We ran r2SCAN+rVV10 on HfPS₅Tl (P-1) and found that its G-modulus is 10.4 GPa, its Young modulus is 26.4 GPa, its Poisson ratio is 0.27, its volumetric mass density is 4.78 g/cm^3, its incompressibility K is 17.3 GPa and its A^U is 2.2.
When GaInSTe₃Zn (P1) is calculated with r2SCAN+rVV10, the G-modulus is 20.1 GPa, the Young modulus is 50.8 GPa, the Poisson ratio is 0.26, the volumetric mass density is 5.34 g/cm^3, the incompressibility K is 35.4 GPa and the A^U is 1.2.
When C₆H₈O₄Zn (P2/c) is calculated with r2SCAN+rVV10, the G-modulus is 7.2 GPa, the Young modulus is 19.6 GPa, the Poisson ratio is 0.35, the volumetric mass density is 2.03 g/cm^3, the incompressibility K is 21.0 GPa and the A^U is 15.
When Rb2Mg(CO3)2 (R-3m) is calculated with r²SCAN, the G-modulus is 25.1 GPa, the Young modulus is 65.4 GPa, the Poisson ratio is 0.30, the volumetric mass density is 3.63 g/cm^3, the incompressibility K is 45.8 GPa and the A^U is 3.2.